Calculated properties

r²SCAN+rVV10 run on Ruddlesden-Popper Sr3Fe2O6, (101) slab, 7.5-Å-thick slab (remark: not the ground state) finished: largest spin moment on one atom = 3.850 μB